Calculated properties

| Crystal | Space group | Case | Theory | Remark | Result |
|---|---|---|---|---|---|
| α-cristobalite SiO2(101) with 4.9 single silanols per nm² | - | band of the wag of CH2 bonded to C and Mo (mixed with the rock of CH3 bonded to C; one mode per cell) at the reacting site after the step O-MoCl4* + AlEt3 → O-MoEtCl3* + AlEt2Cl (earlier: MoCl5 binds at O-H and loses Cl as HCl), 1.6 nm² cell | DFT (PBEsol) | not checked against measurements; another conformer than in r2SCAN+rVV10; the product may have lower forms | I_IR per cell (E ⊥ surface) 0.1 km/mol |
| initially bare 4H-SiC(11-20), after adsorbing 18.6 F per nm² | - | 1.07 nm² cell | r2SCAN+rVV10 | a rebuilt layer, which a real surface needn't reach; this method missed its lab check on level shifts | vacuum-level shift ΔE_vac from the unmodified surface, with the slab-interior potential as reference 1.58 eV |
| product complex of the gas-phase ligand exchange Zr(N(CH3)2)4 + Al(CH3)3 → Zr(N(CH3)2)3(CH3) + Al(N(CH3)2)(CH3)2 | - | in the singlet electronic state | ωB97X-D3(BJ) | - | entropy relative to the separated reactants at 298 K and 1 bar -238.0 J/(mol K); N–Al bond length (additional bond between the reactants) 1.95 Å; MBO of the extra N–Al bond between the two reactants 0.54; Hirshfeld charge of the first reactant fragment 0.24 e |
| encounter complex for gas-phase conversion of SiHCl(CH3)2 and Al(CH3)3 into SiH(CH3)3 and Al(CH3)2Cl by ligand exchange | - | in the singlet electronic state | ωB97X-D3(BJ) | - | interatomic distance R(Si-Cl) for the bond cleaved during the reaction 2.11 Å; Mayer bond order of the Si–Cl bond broken in the reaction 0.95; interatomic distance R(Al-C) for the bond cleaved during the reaction 1.97 Å; Mayer bond order of the Al–C bond broken in the reaction 1.04; Si–C separation for the bond created by the reaction 3.90 Å; silicon-carbon bond order from Mayer analysis for the bond that the reaction forms 0.00 |
| HfSiO4 | I41/amd, #141 | La–vacancy defect pair (La_Hf–Vac_O), charge +2, spin 1/2, about C1 symmetry, nucleus: O with 1 Si at 1.64 Å and 2 Hf at 2.11 to 2.26 Å, 2.68 Å from the atom with the most spin | hybrid DFT (HSE06) | the defect's images may have set the spin's place | principal component of A(¹⁷O) with the smallest absolute value -3.14 MHz; principal component of A(¹⁷O) with the second-largest magnitude -3.21 MHz; ¹⁷O principal hyperfine coupling constant (largest in magnitude) -10.3 MHz; core spin-polarisation contribution to A_iso(¹⁷O) 1.71 MHz |
| a 6-atom Au cluster on Si(111), with one CH3 on each top Si atom | - | lowest form found, unreacted with the surface | HSE06+D3(BJ)//r2SCAN+rVV10 | the same calculation in r2SCAN+rVV10 missed its lab check; may include a change of the surface itself; an atom lies within the surface; includes the cost of raising sunken adatoms to the surface; the intact adatom is only metastable; rests on an intact structure that is metastable against reacting with the surface | −E_form per atom of the adsorbed cluster, relative to isolated adatoms (positive = stable) 1.64 eV |
| isolated neutral Ta–Hg diatomic system | - | for the lowest-energy unrestricted determinant found | scalar-relativistic r2SCAN | - | net unpaired electron count at an internuclear distance of 0.45 Å 1; net unpaired electron count at an internuclear distance of 0.5 Å 3; net unpaired electron count at an internuclear distance of 0.6 Å 3; net unpaired electron count at an internuclear distance of 0.7 Å 3; net unpaired electron count at an internuclear distance of 0.8 Å 5; net unpaired electron count at an internuclear distance of 0.9 Å 5 |
| wurtzite ZnO(10-10) fluorinated to 11.9 F/nm² | - | surface O atom (bonded to 2 Zn, and to Hf of the adsorbate; 1.7 Å below the adsorbate-free surface's top heavy atom) beside intact adsorbed HfCl4, surface coverage 0.75 nm⁻² | HSE06 ΔSCF on r2SCAN+rVV10 geometries | its lab check passed, but had no case like this; the surface is metastable, as it has a lower form; at best metastable, as a reacted form is lower; a bond of the surface opens | O 1s core ionization energy (relative to the vacuum level of the surface with no adsorbate, calibrated using one experimental peak) 537.53 eV; O 1s CLS relative to the substrate component 0.28 eV |
| SiO2 on Si(111) | - | O atom (bonded to 2 Si at 1.64 to 1.66 Å with an angle of 137°; 1.7 Å from the defect's centre; 1.9 Å into the amorphous SiO2 from the interface) at a Si dangling bond (backed by two O and one Si) (charge 0; spin moment 1 μB; 1.4 Å into the amorphous SiO2 from the interface) in a stack | r2SCAN ΔSCF on HSE06 geometries | atoms' shifts narrowly missed their lab check; one small model of the interface; the mean of any spin-split line | O 1s XPS peak shift toward higher binding energy from the average position inside the amorphous SiO2 before the defect is introduced -0.82 eV |
| anatase TiO2 | I41/amd, #141 | Ar hopping between interstitial positions, path: the lowest for long-range travel, charge 0 | DFT (PBEsol) | a rival form or path lies close; not checked against measurements | volume of migration, defined as +∂E_m/∂p 6.6 Å3; strain derivative of the migration barrier for biaxial strain in the (001) plane (tensile positive) 22 meV/%; lowest (signed) strain coefficient of the migration energy among orientations, under uniaxial tension along [100] -115 meV/%; maximum strain derivative of the migration barrier over orientations, uniaxial stress along [100] (tensile strain positive) 133 meV/% |
| gaseous Ru(CO)2(tBu-dad) | - | name: dicarbonyl(1,4-di-tert-butyl-1,4-diazabutadiene)ruthenium | ωB97M-V//ωB97X-D3(BJ) | not checked against measurements | VDE of the anion 1.83 eV |
| gas-phase dissociation NbCl4(OiPr) → NbCl3(OiPr) + Cl | - | - | r2SCAN-D4//ωB97X-D3(BJ) | not checked against measurements | bond cleavage energy at 0 K 3.46 eV |
| Ru(0001), with a quarter layer of O in hcp hollows (2×2) | - | band of the symmetric C-H stretch of CH2 bonded to C and Zn (mixed with the C-H stretch of CH3 bonded to C; one mode per cell) at the reacting site after the step ZnEt2 → ZnEt* + Et*, 1.0 nm² cell | rev-vdW-DF2 | such values missed their lab check in r2SCAN+rVV10; the product may have lower forms | harm. freq. 2938 cm⁻¹ |
| the transition state of the gas-phase ligand exchange Ni(CH2CHCH2)Cp + In(CH3)3 → Ni(CH3)Cp + In(CH2CHCH2)(CH3)2 | - | singlet path | ωB97X-D3(BJ) | - | magnitude of the imaginary vibrational frequency 206 cm⁻¹; Ni–In bond length (additional bond between the reactants) 2.56 Å; MBO of the extra Ni–In bond between the two reactants 0.23; C–In bond length (additional bond between the reactants) 2.86 Å; MBO of the extra C–In bond between the two reactants 0.17; Hirshfeld charge of the first reactant fragment 0.01 e |
| the aqueous conversion of [Hg(C3H2O4)2(H2O)]²⁻ (distorted seesaw, singlet, ligand bound by 3 carboxyl O) to [Hg(C3H2O4)2(H2O)2]²⁻ (trigonal bipyramidal, singlet, ligand bound by 3 carboxyl O) | - | balanced by liquid water; ligand, in any protonation state: malonate | PBE0-D3(BJ)/SMD//B3LYP-D4 with no outer waters | not checked against measurements | standard ΔG at 25 °C 13.9 kJ/mol |
| Si2CN4 | Aea2, #41 | Al-on-C substitution (Al_C), atoms exchanged with reservoirs of the pure elements | hybrid DFT (HSE06) | not checked against measurements | formation energy at the VBM for charge state -3 13.90 eV |
| SiO2 on Si0.5Ge0.5(001) strained to Si | - | Si dangling bond (backed by two Si and one Ge, a model of the Pb1 centre) near the interface, 1.0 Å into the Si0.5Ge0.5 from interface 1, total charge 0, reaction: Si• + HF → Si-F + H | DFT (r2SCAN) | one path at one site in one model; a route with other bond changes is lower; the released atom ends up bonded, not free; not checked against measurements | forward reaction barrier 1.75 eV; reverse reaction barrier 1.56 eV |
| theta-Al2O3 | - | Mg–vacancy defect pair (Mg_Al–Vac_O), most stable configuration of each charge state | DD-r2SCAN | its two charges lie on unlike sites or axes; not checked against measurements | charge-state transition level (+1/-1) referenced to the VBM 4.95 eV; dε(+1/-1)/dP, referenced to the VBM -8 meV/GPa; pressure coefficient of E_C − ε(+1/-1) 53 meV/GPa |
| dissociation of adsorbed SiH3N(CH3)2 into adsorbed N(CH3)2 and SiH3 on Ni/Si-terminated NiSi(010) (lattice parameters b < a < c) | - | - | RPBE//rev-vdW-DF2 | - | transition-state energy relative to the adsorbed reactant 0.31 eV; E_a,app (from the gas-phase reactant) -0.09 eV |
| gaseous AlCl(NHMe) | - | name: chloro(methylamido)aluminium | binary-encounter-Bethe (BEB) theory on G0W0 levels//ωB97X-D3(BJ) | this method missed its lab check | total electron ionization (EI) cross-section maximum 12.4 Å² |
| Ge | Fd-3m, #227 | ordered Ga-for-Ge substitution (1 per 16 Ge sites), Ge15Ga (F-43m), uncharged cell, pure shear stress on (111) along [11-2], other stresses zero | DFT (r2SCAN) | - | strain perpendicular to the slip plane at a shear strain of 21% 0.0 %; strain perpendicular to the slip plane at a shear strain of 24.5% 0.0 %; strain perpendicular to the slip plane at a shear strain of 28% -0.1 %; strain perpendicular to the slip plane at a shear strain of 31.5% -0.3 %; strain perpendicular to the slip plane at a shear strain of 35% -0.3 % |
| In_Zn-doped cubic ZnS (F-43m) at 6.25% Zn-site occupancy (1.6×10^21 cm^-3) | - | neutral dopants on a regular lattice, r2SCAN cell of the dopant-free crystal, SOC off | TASK on r2SCAN geometries | not checked against measurements | mag. moment/dopant 1 Bohr magnetons; magnetic moment of the indium atom 0.21 Bohr magnetons; magnetization on the sites adjacent to In 0.36 Bohr magnetons |
| electron-attachment-induced cleavage of vapor-phase Nb(CF3)Cl4 into neutral Nb(CF3)Cl3 and the atomic chlorine anion | - | - | ωB97M-V//ωB97X-D3(BJ) | not checked against measurements | 0 K thermochemical threshold energy -0.62 eV |
| Ni | Fm-3m, #225 | unsupported Ø 0.46 nm nanowire with [110] axial orientation, made, periodic cell containing 4 atoms | DFT (PBEsol) | - | mean relative bond-length change Δd/d_0 on relaxing the ideal bulk-truncated structure -2.9 %; largest center-to-center distance between atoms across the nanowire 3.3 Å |